Calculated properties

r2SCAN+D4 predicts that Br2GaGeI3 (space group P-1, no. 2) has a density of 4.33 g/cm³ and an energy above competing phases of 19 meV/atom.

DFT-r2SCAN gives intermetallic ScCo2Al (space group Fm-3m, no. 225) a formation energy of -0.42 eV/atom.

DFT-r2SCAN predicts that intermetallic Pt2AuGa4Al2 (space group P-3m1, no. 164) has a density of 9.55 g/cm³, an energy above competing phases of -1 meV/atom, a cohesive energy of 4.32 eV/atom and a states at Fermi level of 0.34 per eV per atom.

rev-vdW-DF2 predicts that Br6GeTl2 (space group Fm-3m, no. 225) has a magnetic moment of 0.00 μB/atom.

r2SCAN+rVV10 predicts that RbBi2CuTe2Se2 (space group Cmcm) has a magnetic moment of 0.00 μB/atom.

an independent-particle absorption spectrum with spin-orbit coupling (PBE, with HSE06's shift) gives At4BeIn2 (space group P21, no. 4) (gap: HSE06, wavelength: 589, thickness: 500) a computed height of the onset of absorption above the band gap with spin-orbit coupling of 0.20 eV, a spread of the onset of absorption between polarisations with spin-orbit coupling of 0.08 eV, an absorption coefficient at 589 nm with spin-orbit coupling of 0.67 per μm, a limiting solar efficiency of a film 500 nm thick with spin-orbit coupling of 18.6 %, a refractive index at 589 nm with spin-orbit coupling of 3.52 and a birefringence at 589 nm with spin-orbit coupling of 0.218.

vdW-DF3-opt2 gives ClRhSe (space group P3m1, no. 156) a volume of 20.4 Å³/atom.

DFT-r2SCAN gives intermetallic UNi2Be3 (space group P6/mmm, no. 191) a formation energy of -0.20 eV/atom.

DFT-PBE predicts that Ru2S2SnTe (space group Pc, no. 7) has a formation energy of -0.37 eV/atom.

r2SCAN+rVV10 predicts that the magnesium tin iodide Mg3SnI4 (space group P21/m, no. 11) has a mass that the first step gives off as I of 36.3 %.

r2SCAN+U predicts that Tl3CrO4 (space group Fmm2) has a volume of 18.8 Å³/atom.

When VO2 (P21/c) is measured, the density is 4.654 g/cm³ and the cohesive energy is 5.96 eV per atom (heats of formation). DFT-PBE predicts that VO2 (space group Pmn21) has a density of 5.14 g/cm³, an energy above competing phases of 183 meV/atom, a cohesive energy of 6.06 eV/atom and a states at Fermi level of 0.12 per eV per atom.